Calculated properties

CsRb3InHf2ZrSbO12 [P3m1] by PBEsol → ρ 6.95 g/cm^3, E_hull (compound itself excluded from the hull) 32 meV/atom
CdInO(OH)2F [Cm] by r2SCAN+rVV10 → ΔH_f -1.57 eV/atom
WTl6O12 [R-3, no. 148] by r2SCAN → ΔH_f -1.11 eV/atom
Ga8Nb8TiSb7 [P4mm, no. 99] by HSE06 → calculated VBM–CBM gap 0.00 eV